DFT results

Q: What does MACE-MPA-0 (machine-learned potential) give for InTiHfN (space group P-3m1)?
A: The isotropic shear modulus μ (Hill approximation) is 78.15 GPa, the Young's modulus (Voigt–Reuss–Hill average) is 199.5 GPa, the elastic stiffness c11 is 245.8 GPa, the elastic stiffness c12 is 86.36 GPa, the elastic stiffness c13 is 99.97 GPa and the elastic stiffness c33 is 276.3 GPa.

Q: What does AM05 give for BaMgAl3 (space group I-4m2)?
A: The V/N is 24.4 Å3/atom.

Task: estimate the r2SCAN meta-GGA result for Al$_4$PSb$_3$ (space group Amm2) (remark: without LO-TO splitting).
Answer: highest Γ-point phonon frequency 372 cm^-1

Task: estimate the DFT (PBEsol) result for V$_2$HfSrO$_8$ (space group C2/m).
Answer: calculated energy band gap 3.04 eV

Q: What does EV93 give for CsLiTe (space group Pnma)?
A: The ⟨ε$_∞$⟩ is 3.777 and the isotropically averaged refractive index n(λ → ∞) is 1.943.

Q: What does TM give for Ga$_2$Al$_3$ZnCa$_3$ (space group P-62m)?
A: The density of states N(E) averaged over approximately E$_F$ ± 0.2 eV is 0.396 states/eV per atom.

Task: estimate the DFT-LDA result for Li$_2$RbSeCl (space group I4mm).
Answer: harmonic average of the effective mass of holes over crystal directions 1.369 m₀

Q: What does DFT (PBEsol) give for TaMoPt4 (space group Pmmm)?
A: The density of states N(E) averaged over approximately E$_F$ ± 0.2 eV is 0.575 states/eV per atom, the isotropic shear modulus μ (Hill approximation) is 141.3 GPa, the Young's modulus (Voigt–Reuss–Hill average) is 365.6 GPa, the Poisson's ratio ν$_H$ in the Hill approximation is 0.293, the aggregate compressional wave velocity V$_P$ is 5.013 km/s and the transverse sound velocity v$_t$ of the polycrystalline aggregate is 2.710 km/s.

Q: What does PET-OMat-S (machine-learned potential) give for Co2AlSi2 (space group P-3m1) (+1% biaxial strain in the (0001) plane) (remark: without LO-TO splitting)?
A: The highest Γ-point phonon frequency is 427 cm^-1.

Q: What does MACE-MPA-0 (machine-learned potential) give for CoRhReSi (space group F-43m) (on the lattice of MnRhCoSi) (remark: without LO-TO splitting)?
A: The highest Γ-point phonon frequency is 235 cm^-1.

Q: What does MACE-MPA-0+D3(BJ) (machine-learned potential) give for Mg$_5$OSe$_4$ (space group I-4m2)?
A: The V/N is 21.8 Å3/atom.

Q: What does DFT (PBEsol) give for Na$_3$KS$_4$O$_{10}$ (space group Pm) (remark: doubtful: the cell and its end members may not have kept one structure)?
A: The alloy formation enthalpy from the P21/m parent compounds K$_2$S$_2$O$_5$ and Na$_2$S$_2$O$_5$ is 15.43 meV per atom.